We ran GGA-PBEsol on the band of the antisymmetric C-H stretch of CH3 bonded to N (the lower in wavenumber of 2 such; 7 modes per cell) at the reacting site before the step O-Mo(NMe2)3* → O-MoH(NMe2)2* + MeN=CH2 (earlier: Mo(NMe2)4 binds at O-H and loses NMe2 as HNMe2) on hydroxylated α-cristobalite SiO2(101) (single silanols, 4.9 OH/nm²) (1.6 nm² surface cell) and found that its d_avg of the bonds involved in the stretching mode is 1.109 Å.